r2SCAN gives Y3TaO7 (Cmcm) (+6.75% [001]/[100] shear strain) a mean electron effective mass of 0.97 m_e.

r2SCAN gives La3CuZrS7 (P63) (+2.4% biaxial strain in the (10-10) plane, other dimensions held) a mean electron effective mass of 0.90 m_e.

PBEsol+D3(BJ) predicts that In3GaAl2As5P (Cm) has a mean electron effective mass of 0.04 m_e.

HSE06 predicts that BeHg3S4 (P-43m) (P = 0.5 GPa) has a mean electron effective mass of 0.14 m_e.

PBEsol gives Li2CN2 (I4/mmm) (+0.5% biaxial strain in the (001) plane) a mean electron effective mass of 0.75 m_e.

rVV10 predicts that C4H9PO4S (Pc) (remark: doubtful) has a mean electron effective mass of 3.21 m_e.

r2SCAN gives CaO2 (C2/c) (remark: doubtful) a mean electron effective mass of 0.94 m_e.

HSE06 gives MgLi2TiS4 (I-42m) a mean electron effective mass of 1.14 m_e.

r2SCAN predicts that 15R-ZnS (R3m) (+1.5% uniaxial strain along [0001]) has a mean electron effective mass of 0.19 m_e. As measured, unstrained ZnS (phase not stated) has an electron mass of 0.28 m_e (300 K).

PBEsol gives KTl2TaSe4 (I-42m) (fixed RbTl2TaSe4 cell) a mean electron effective mass of 0.99 m_e.

r2SCAN gives Li2HgSnS2Se2 (Fmm2) a mean electron effective mass of 0.19 m_e.

HSE06+D3 gives N (C2/m) a mean electron effective mass of 2.14 m_e.

PBEsol predicts that NiWO4 (P2/c) (+2% biaxial strain in the (010) plane) (remark: doubtful: the gap is so narrow that the bands may be inverted) has a mean electron effective mass of 0.81 m_e.

PBEsol gives La5AgS8 (I-4) (ε_biax = +0.8% in the (100) plane) a mean electron effective mass of 0.71 m_e.

MS1 gives PoBiBr (P3m1) (+3% [11-20] uniaxial strain) a mean electron effective mass of 0.14 m_e.

PBEsol+D3 predicts that wurtzite GaP (+1.12% [1-100]/[11-20] shear strain) (remark: doubtful) has a mean electron effective mass of 0.18 m_e. In the lab, GaP (F-43m) shows an electron mass of 0.25 m_e (n-type, cyclotron mass, B along [100], pulsed-field cyclotron resonance).

PBEsol predicts that ordered LiIn0.5Ga0.5SeTe (P1) has a mean electron effective mass of 0.14 m_e.

LDA predicts that K4ThS4 (C2/m) has a mean electron effective mass of 0.53 m_e.

r2SCAN gives NaInPH (P6_3mc) a mean electron effective mass of 0.15 m_e.

mBJ gives Pb3MgS4 (Cmmm) (remark: doubtful) a mean electron effective mass of 0.30 m_e.

r2SCAN gives ordered Mg0.5Zn0.5Se0.5Te0.5 (Cc) a mean electron effective mass of 0.17 m_e.

HSE06 predicts that TlHgSbBr6 (P312) has a mean electron effective mass of 1.13 m_e.

r2SCAN gives SrCaPd2O6 (Amm2) (-1.6% uniaxial strain along [010]) (remark: doubtful) a mean electron effective mass of 1.42 m_e.

TM gives Ac2SeH4 (R-3m) a mean electron effective mass of 0.51 m_e.